Q: What does r2SCAN give for Mn_Mg in CaMg₂Rh (space group Pnma, no. 62) (1 of 16 replaced)?
A: The density of states within about 0.4 eV of the Fermi level is 0.464 states/eV per atom, the spin polarisation near the Fermi level is -2.95 %, the net spin moment of the cell is 4.263 μB and the largest spin moment on one atom is 4.207 μB.

Q: What does r2SCAN give for Sc_Pa in Pa (space group I4/mmm, no. 139) (1 of 32 replaced)?
A: The density of states within about 0.4 eV of the Fermi level is 2.031 states/eV per atom.

Q: What does r2SCAN give for a neutral Zn vacancy (site 1 of 3) in Y2Au4Zn5 (space group Fmmm) (33-atom cell)?
A: The density of states within about 0.4 eV of the Fermi level is 0.357 states/eV per atom.

Task: estimate the r2SCAN result for TiAu (space group P4/mmm, no. 123).
Answer: density of states within about 0.4 eV of the Fermi level 1.172 states/eV per atom

Q: What does LDA give for Zr_Ta in 1T-TaS₂ (Zr doping level: 25%)?
A: The density of states within about 0.4 eV of the Fermi level is 0.448 states/eV per atom.

Q: What does LDA give for Hf_Sc (next to 3 In, 3 Sb and 2 Sc) in Sc₁₀In₃Sb₃ (space group P6̄2m, no. 189) (1 of 20 replaced)?
A: The density of states within about 0.4 eV of the Fermi level is 0.877 states/eV per atom.

Task: estimate the PBEsol result for Cr_Mn in Hf₂MnRh (space group P4/mmm, no. 123) (1 of 8 replaced).
Answer: density of states within about 0.4 eV of the Fermi level 0.571 states/eV per atom, spin polarisation near the Fermi level -3.65 %, net spin moment of the cell 0.305 μB and largest spin moment on one atom 0.229 μB

Task: estimate the HSE06 result for YSc₃Al₄ (space group Im3̄m, no. 229).
Answer: density of states within about 0.4 eV of the Fermi level 0.332 states/eV per atom and energy of mixing from YAl and ScAl in the Pm-3m structure 31.02 meV/atom

Q: What does r²SCAN+rVV10 give for V_Mn× in MnAu₅Zn₂ (space group Pbam, no. 55) (simulation box of 32 atoms)?
A: The density of states within about 0.4 eV of the Fermi level is 0.311 states/eV per atom, the spin polarisation near the Fermi level is -7.20 %, the net spin moment of the cell is 12.99 μB and the largest spin moment on one atom is 4.257 μB.

Q: What does r2SCAN give for Cᵢ× in W₃GaAl₃Ge₂ (space group C2, no. 5) (simulation box of 27 atoms)?
A: The density of states within about 0.4 eV of the Fermi level is 0.362 states/eV per atom.

Task: estimate the HSE06+D3(BJ) result for Pb_Sn in NbSn₂S₆ (space group C2/m, no. 12) (1 of 12 replaced) (remark: doubtful: the cells may differ in a second way, such as a distortion that only some of them made, so their differences needn't come from the stated change).
Answer: density of states within about 0.4 eV of the Fermi level 0.161 states/eV per atom

Q: What does HSE12s give for WPd4 (space group R-3m)?
A: The density of states within about 0.4 eV of the Fermi level is 0.823 states/eV per atom.